crystal	space group	system	method	remark	result
V-Ir compound V8Ir	#139	-	SCAN+rVV10	-	average volume per atom 13.0 Å³ per atom
HgCd2S2Te	#156	-	vdW-DF-cx	-	average volume per atom 28.3 Å³ per atom
Ga3AlAs2Sb2	P3m1	-3% biaxial strain in the (11-20) plane	optPBE-vdW	-	average volume per atom 26.0 Å³ per atom
Sr2CaAu3Si6	C2/m	on the lattice of Sr2CaPd3Si6	PBEsol	-	electronic density of states near the Fermi level (within about 0.4 eV) 0.277 states/eV per atom
MnInAl2	I4/mmm	-	PBEsol	without LO-TO splitting	highest Γ-point phonon frequency 321 cm⁻¹
manganese zinc selenide MnZn3Se4	#215	-	HSE06	-	magnetization M 0.62 μ_B/atom
TaRuNiCu	I-4m2	-	r2SCAN	-	enthalpy of formation -0.17 eV per atom
Nb-Pt compound NbPt	#10	-	PET-OMat-S (machine-learned potential)	without LO-TO splitting	highest Γ-point phonon frequency 219 cm⁻¹